Calculated properties

formula & space group & case & theory & remark & mean distance to the nearest neighbour [Å] & distance between the film's outermost nuclei [Å] & shortest distance between two atoms [Å] \\
\hline
FeTi2S2Se2 (0 0 1) & C2/m, no. 12 & 10.5 Å thick film & GGA-PBEsol & doubtful & 2.339 & 9.979 & 2.281 \\